compound  case  method  remark  energy per atom to break the cluster up completely into isolated adatoms on the surface [eV]  binding energy of one atom to the rest of the adsorbed cluster, relative to an isolated adatom (positive if bound) [eV]
a 5-atom W cluster on bare β-Si3N4(0001)  lowest form found, unreacted with the surface  r2SCAN+rVV10  this method missed its lab check; the intact adatom is only metastable; the surface is metastable, as it has a lower form; the flat form isn't level  -0.10  -0.19